Computed values

Compound  Symmetry  System  Method  Result
CaGa3Al4  No. 123  on the lattice of SrGa3Al4  vdW-DF-cx  average DOS within approximately ±0.2 eV of the Fermi level 0.273 states/eV per atom
MoSnO4  No. 198  -  PBEsol  average electron effective mass 4.18 m0
RbO  No. 71  -  BLYP  mh* (harmonic average over directions) 3.374 m0
PbSnSeTe  No. 160  -  HSE06  theoretical Eg^dir 0.353 eV
Cu2CdSnSe3Te  Cm  -1.5% biaxial strain in the (010) plane, other dimensions held  r²SCAN  mean nearest-neighbour distance 2.468 Å; minimum first-shell coordination distance d_min of Sn 2.569 Å; longest Sn–neighbour distance in the first coordination sphere 2.740 Å
Cd2MgS2Te  Imm2  -  PET-OMat-S+D3(BJ) (machine-learned potential)  bulk elastic modulus 51 GPa
mercuric molybdate  No. 15  +1.2% biaxial strain in the (100) plane  WC  theoretical Eg^dir 2.565 eV
Pd2Co3In3  No. 189  -  PET-OMat-S (machine-learned potential)  ΔHf 0.04 eV/atom